Calculated properties

Task: estimate the r2SCAN meta-GGA result for BiO2 (R3m).
Answer: formation energy from the elements -0.98 eV/atom

Task: estimate the r2SCAN+rVV10 result for CsHoZnSe3 (Cmcm).
Answer: formation energy from the elements -1.67 eV/atom

Q: What does r2SCAN meta-GGA give for Sc4O (Pm-3m)?
A: The formation energy from the elements is -1.20 eV/atom.

Task: estimate the r2SCAN+rVV10 result for Fr4HfPo4 (I-42m).
Answer: formation energy from the elements -0.98 eV/atom

Task: estimate the r2SCAN+U result for BaNpO3 (Pnma).
Answer: formation energy from the elements -3.44 eV/atom

Task: estimate the r2SCAN+rVV10 result for Rb2ReS4 (Pnma).
Answer: formation energy from the elements -0.95 eV/atom

Q: What does r2SCAN+U+rVV10 give for Cs2RbNiCl6 (Fm-3m)?
A: The formation energy from the elements is -1.63 eV/atom.

Q: What does r2SCAN meta-GGA give for Pd4P (I41/a)?
A: The formation energy from the elements is -0.41 eV/atom.